Within DFT-HSE06, Cl on C's site next to a vacancy of Si in 4H-SiC (P63mc) (on the hexagonal site of C and the quasi-cubic site of Si, net spin 1 μB at charge 0 and 0 μB at charge -1) is found to have an ε(0/-1) − E$_{v}$ of 1.91 eV and an E$_{c}$ − ε(0/-1) of 1.23 eV.
Ti on Hf's site next to interstitial Li in monoclinic HfO2 (P21/c) (in its lowest form at each charge) was studied in DFT-r2SCAN (remark: not checked against measurements), where its ε(0/-1) − E$_{v}$ equals 4.05 eV, its dε(0/-1)/dP, referenced to the VBM equals 26 meV/GPa and its ∂(E$_{CBM}$ − ε(0/-1))/∂P equals -20 meV/GPa.
Within HISS, a Ti substitutional on Si (Ti$_{Si}$) in sinoite (Si$_{2}$N$_{2}$O) (total magnetic moment 2 μB for q = -2 and 1 μB for q = -3, metastable configuration at q = -2) (remark: one charge is never the lowest (negative U); this method missed its lab check) is found to have an ε(-2/-3) − E$_{v}$ of 4.46 eV and an E$_{c}$ − ε(-2/-3) of 2.97 eV.
A vanadium substitutional on Ti in rhombohedral BaTiO$_{3}$ (R3m) was studied in G0W0@r²SCAN + r²SCAN relaxation energies (remark: less sure for a partly filled d or f shell; the host's gap is unsure; not converged with the cell's size; not checked against measurements), where its ε(+1/0) − E$_{v}$ equals 2.45 eV.
Within HSEsol, the B-P pair (B$_{Si}$–P$_{Si}$) in hafnon (HfSiO$_{4}$) (global-minimum configuration found for each charge state) (remark: the pair may not be bound; not checked against measurements) is found to have an ε(0/-2) − E$_{v}$ of 6.08 eV, a dε(0/-2)/dP, referenced to the VBM of 23 meV/GPa and a ∂(E$_{CBM}$ − ε(0/-2))/∂P of 0 meV/GPa.
A Bi substitutional on S (Bi$_{S}$) in stibnite Sb$_{2}$S$_{3}$ (Wyckoff 4c, CN = 3 (Sb), d$_{avg}$ = 2.75 Å) was studied in r²SCAN+rVV10 with HSE06 band edges (remark: spin-orbit coupling matters here, and is left out; a lower state may be missing; this method missed its lab check), where its ε(+3/+1) − E$_{v}$ equals 0.63 eV, its E$_{c}$ − ε(+3/+1) equals 1.19 eV, its ε(+1/-1) − E$_{v}$ equals 1.10 eV and its E$_{c}$ − ε(+1/-1) equals 0.72 eV.
Sc on B's site in zinc-blende BP (F-43m) was studied in DD-RSH-CAM (remark: less sure for a partly filled d or f shell), where its ε(+1/0) − E$_{v}$ equals 0.56 eV and its E$_{c}$ − ε(+1/0) equals 1.39 eV.
Hf on Si's site next to interstitial Na in α-quartz SiO2 (P3221) (net spin 1 μB at charge 0 and 0 μB at charge -1) was studied in DFT-r2SCAN (remark: one charge is never the lowest (negative U); this method missed its lab check), where its ε(0/-1) − E$_{v}$ equals 5.01 eV and its E$_{c}$ − ε(0/-1) equals 1.60 eV.
Within G0W0@r²SCAN + r²SCAN relaxation energies, S on O's site in cubic La2O3 (Ia-3) (remark: r2SCAN misplaces the host's 4f levels; the host's gap may be too narrow; not converged with the cell's size; not checked against measurements) is found to have an ε(+2/0) − E$_{v}$ of 1.83 eV.
Al on Ga's site next to Li on Ga's site in wurtzite GaN (P63mc) (net spin 2 μB at charge 0 and 1 μB at charge -1) was studied in DFT-HSE06, where its ε(0/-1) − E$_{v}$ equals 0.60 eV and its E$_{c}$ − ε(0/-1) equals 2.61 eV.
Within DFT-r2SCAN, the N-Sr pair (N$_{O}$–Sr$_{Hf}$) in HfZrO$_{4}$ (Pc) (ordered alloy, ground-state structure in each charge state) (remark: not checked against measurements) is found to have an ε(+2/+1) − E$_{v}$ of 0.82 eV, a dε(+2/+1)/dP, referenced to the VBM of -18 meV/GPa and a ∂(E$_{CBM}$ − ε(+2/+1))/∂P of 31 meV/GPa.
Within r²SCAN+rVV10 + spin-orbit coupling, As_Mo in free-standing monolayer 2H-MoS$_{2}$ (remark: such values missed their lab check) is found to have an ε(+1/0) − E$_{v}$ of 0.01 eV, an E$_{c}$ − ε(+1/0) of 1.72 eV, an ε(+1/0) − E$_{vac}$ of -6.11 eV, an ε(0/-1) − E$_{v}$ of 0.89 eV, an E$_{c}$ − ε(0/-1) of 0.84 eV and an ε(0/-1) − E$_{vac}$ of -5.24 eV.
Within DFT-HSE06, the Al self-interstitial (Al$_{i}$) in alpha-Al$_{2}$O$_{3}$ (R-3c) (spin state with total moment 1 μB for defect charge +2 and 0 μB for defect charge +1) (remark: one charge is never the lowest (negative U)) is found to have an ε(+2/+1) − E$_{v}$ of 6.16 eV and an E$_{c}$ − ε(+2/+1) of 1.96 eV.
Within DD-r²SCAN, a Sn substitutional on P (Sn$_{P}$) in 3C-GaP (global-minimum configuration found for each charge state) (remark: the spin is unsure; not checked against measurements) is found to have an ε(+1/0) − E$_{v}$ of 0.23 eV, a dε(+1/0)/dP, referenced to the VBM of -6 meV/GPa and a ∂(E$_{CBM}$ − ε(+1/0))/∂P of -12 meV/GPa. Experimentally, GaP (zincblende, F-43m) has a defect level below the conduction band of 65 meV (for Sn, donor).
Within DFT-HSE06, the Mg-S pair (Mg$_{Ga}$–S$_{O}$) in monoclinic Ga$_{2}$O$_{3}$ (global-minimum configuration found for each charge state) (remark: the pair may not be bound; not checked against measurements) is found to have an ε(+1/-1) − E$_{v}$ of 2.05 eV, a dε(+1/-1)/dP, referenced to the VBM of 4 meV/GPa and a ∂(E$_{CBM}$ − ε(+1/-1))/∂P of 42 meV/GPa.
The Bi-N pair (Bi$_{Si}$–N$_{i}$) in diamond cubic Si (Fd-3m) (spin state with total moment 1 μB for defect charge +1 and 0 μB for defect charge 0) was studied in DFT-HSE06, where its ε(+1/0) − E$_{v}$ equals 0.34 eV and its E$_{c}$ − ε(+1/0) equals 0.80 eV.